Simulation summary

AgCuGa2O4 (P-6m2) / r2SCAN / m_h* (ab plane): 2.2 m_0
ordered Sr0.5Ca2.5P2 (C2/m) / r²SCAN+rVV10 / effective mass of holes at 2° to the c-axis: 0.36 m_0 / hole effective mass along [010]: 0.98 m_0 / valence-band hole effective mass at an angle of 2° to the reciprocal axis a*: 7.7 m_0
Ca3In2Sb4 (Pnnm) / r²SCAN+rVV10 / hole effective mass along [100]: 0.11 m_0 / hole effective mass along [010]: 0.35 m_0 / effective hole mass along the crystallographic c axis: 0.51 m_0
MgRh2IrO6 (R3) / r2SCAN / m_h* (ab plane): 11 m_0 / effective hole mass along the crystallographic c axis: 3.8 m_0
Cs2MgNiCl6 (P-3m1) / r²SCAN+U+rVV10 / m_h* (ab plane): 2.5 m_0 / effective hole mass along the crystallographic c axis: 10 m_0
Rb2YGaSi4O12 (C2/c) / r2SCAN / hole effective mass along [010]: 6.2 m_0 / effective hole mass along the crystallographic c axis: 37 m_0
K4TiS4 (P42/nmc) / r²SCAN+rVV10 / m_h* (ab plane): 4.0 m_0 / effective hole mass along the crystallographic c axis: 9.0 m_0
Ba2PuNbO6 (C2/m) / r2SCAN / valence-band hole effective mass at an angle of 5° to the reciprocal axis a*: 9.4 m_0 / hole effective mass along [010]: 20 m_0 / effective mass of holes at 5° to the c-axis: 22 m_0